DFT results

Crystal, Symmetry, Case, measured, Method, Remark, Result
Ir2AgTi, P4/mmm, -, -, DFT (PBEsol), -, min. optical phonon freq. at Γ (imag. as negative) 101.3 1/cm; basal-plane ρe-ph at 300 K 24.94 μΩ-cm; c-axis ρe-ph at 300 K 35.06 μΩ-cm; electron-phonon coupling constant λ 0.392; average distance an electron travels between collisions at 300 K 4.623 nm
Rb2SiF6, Fm-3m, -, -, DFT (PBE), -, mean atomic volume 18 Å³ per atom
SrGaSnH, P3m1, -, -, DFT (PBEsol), without LO-TO splitting, ω_max(Γ) 1192 1/cm
Na2KSb, Fm-3m, at 1.5 GPa, "Na2KSb (cubic, Fm-3m): band gap 1.0 eV (p-type photocathode)", PBE0@PBE, -, calculated energy gap 2.4 eV